TiSrCl6 [#166] by r2SCAN → static dielectric constant κ 6.3
SnGe2S6 [#15], on the lattice of SnGe2Se6 by r2SCAN → static dielectric constant κ 8.3
GaLaTe2 [#26] by PBEsol (remark: doubtful) → static dielectric constant κ 25.0
YLaLi2Te4 [#10] by r2SCAN → static dielectric constant κ 22.8
K4SiGeAs4 [#23] by PBEsol (remark: doubtful) → static dielectric constant κ 11.8
SnHfO4 [#15] by r2SCAN → static dielectric constant κ 21.1
PtNaPS4 [#140], at 0.5 GPa by r2SCAN → static dielectric constant κ 7.4
scheelite-type MoBaO4 [#88], +2.4% uniaxial strain along [100] by PBEsol → static dielectric constant κ 10.3 [experimental value: unstrained MoBaO4 (I41/a): static permittivity 9.3 (ceramic, microwave frequency)]
AlInSc2N4 [#166] by PBEsol → static dielectric constant κ 36.5
Sr2BaAs2 [#164] by PBEsol → static dielectric constant κ 16.7
InAl6N7 [R3m], +1% uniaxial strain along [0001], other dimensions held by r2SCAN → static dielectric constant κ 8.8
CaRaBaTeO6 [#216] by r2SCAN+D3(BJ) → static dielectric constant κ 15.6
SrB2PtO6 [#148], at 6 GPa by r2SCAN → static dielectric constant κ 8.1
Sr5TeS3Se [Cm] by PBEsol → static dielectric constant κ 12.2
Al5P3As2 [#160] by PBEsol → static dielectric constant κ 10.9
Ti2Pt2GePb [R3m] by LDA (remark: doubtful) → static dielectric constant κ 26.7
FrRbK2OCl2 [I4mm] by r2SCAN → static dielectric constant κ 9.4
Be2KBO3F2 [#155], -1.5% biaxial strain in the (10-10) plane by PBEsol → static dielectric constant κ 5.6
ZnCdMg2O4 [#38] by PBEsol (remark: doubtful) → static dielectric constant κ 8.2
SrSi4O9 [#5] by r2SCAN → static dielectric constant κ 8.9
MgK2GeS4 [#121] by PBEsol → static dielectric constant κ 8.1
Ga2InP3 [#36], +1.2% biaxial strain in the (100) plane by r2SCAN → static dielectric constant κ 11.9
LaCuSnS3 [P21/m], +2% biaxial strain in the (001) plane, other dimensions held by r2SCAN (remark: doubtful: it relaxed to a cell whose proportions differ from the given one's by over 8%) → static dielectric constant κ 17.7
K3CsFr2I6 [#12] by PBEsol → static dielectric constant κ 5.7